DFT results

When Li2CaSiO4 (I-42m) is calculated with the Bethe-Salpeter equation (on r2SCAN's bands), the Eb^BSE (lowest singlet exciton) is 1.155 eV, the splitting between the lowest singlet and the lowest bright exciton is 124 meV, the energy of the first non-dark singlet exciton relative to the lowest singlet is 124 meV, the total oscillator strength per unit volume of the lowest-energy bright exciton is 1.06 per nm³, the lowest bright exciton oscillator strength for optimally polarised light is 1.6 per nm³ and the singlet–triplet exchange splitting of the lowest exciton is 267.1 meV.

When Mg4Nb2O9 (P-3c1) (gap: G0W0) is calculated with the Bethe-Salpeter equation (on r2SCAN's bands), the Eb^BSE (lowest singlet exciton) is 1.189 eV, the splitting between the lowest singlet and the lowest bright exciton is 152 meV, the energy of the first non-dark singlet exciton relative to the lowest singlet is 35 meV, the total oscillator strength per unit volume of the lowest-energy bright exciton is 0.19 per nm³, the lowest bright exciton oscillator strength for optimally polarised light is 0.3 per nm³ and the singlet–triplet exchange splitting of the lowest exciton is 187.0 meV.

When the gold gallium iodide AuGaI4 (I-4, #82) (gap: HSE06) is calculated with the Bethe-Salpeter equation (on r2SCAN's bands), the Eb^BSE (lowest singlet exciton) is 0.251 eV and the energy of the first non-dark singlet exciton relative to the lowest singlet is 0.000 meV.

We ran the Bethe-Salpeter equation (on r2SCAN's bands) on orthorhombic lanthanum scandium oxide and found that its Eb^BSE (lowest singlet exciton) is 0.511 eV, its splitting between the lowest singlet and the lowest bright exciton is 5 meV, its energy of the first non-dark singlet exciton relative to the lowest singlet is 5 meV, its total oscillator strength per unit volume of the lowest-energy bright exciton is 0.36 per nm³, its lowest bright exciton oscillator strength for optimally polarised light is 1.1 per nm³ and its singlet–triplet exchange splitting of the lowest exciton is 34.0 meV.

When the strontium yttrium aluminum oxide Sr6Y2Al4O15 (P2/c, #13) (gap: G0W0) is calculated with the Bethe-Salpeter equation (on r2SCAN's bands), the Eb^BSE (lowest singlet exciton) is 0.612 eV, the splitting between the lowest singlet and the lowest bright exciton is 26 meV and the energy of the first non-dark singlet exciton relative to the lowest singlet is 26 meV.

When the lutetium molybdenum oxide Lu2Mo4O15 (P21/c, #14) (gap: G0W0) is calculated with the Bethe-Salpeter equation (on r2SCAN's bands), the Eb^BSE (lowest singlet exciton) is 1.707 eV, the splitting between the lowest singlet and the lowest bright exciton is 663 meV, the energy of the first non-dark singlet exciton relative to the lowest singlet is 0.000 meV and the singlet–triplet exchange splitting of the lowest exciton is 368.0 meV.

We ran the Bethe-Salpeter equation (on r2SCAN's bands) on BaMgO2 (P3121) (gap: HSE06) and found that its Eb^BSE (lowest singlet exciton) is 0.559 eV, its splitting between the lowest singlet and the lowest bright exciton is 0.000 meV, its energy of the first non-dark singlet exciton relative to the lowest singlet is 0.000 meV, its total oscillator strength per unit volume of the lowest-energy bright exciton is 0.19 per nm³, its lowest bright exciton oscillator strength for optimally polarised light is 0.3 per nm³ and its singlet–triplet exchange splitting of the lowest exciton is 67.8 meV.

We ran the Bethe-Salpeter equation (on r2SCAN's bands) on the calcium hafnium oxide Ca3Hf2O7 (Cmcm, #63) (gap: G0W0) and found that its Eb^BSE (lowest singlet exciton) is 0.476 eV and its energy of the first non-dark singlet exciton relative to the lowest singlet is 0.000 meV.

We ran the Bethe-Salpeter equation (on r2SCAN's bands) on perovskite KMgF3 (Pm-3m) (gap: G0W0) and found that its Eb^BSE (lowest singlet exciton) is 1.617 eV, its splitting between the lowest singlet and the lowest bright exciton is 0.000 meV, its energy of the first non-dark singlet exciton relative to the lowest singlet is 0.000 meV, its total oscillator strength per unit volume of the lowest-energy bright exciton is 15.82 per nm³, its lowest bright exciton oscillator strength for optimally polarised light is 15.8 per nm³ and its singlet–triplet exchange splitting of the lowest exciton is 281.6 meV.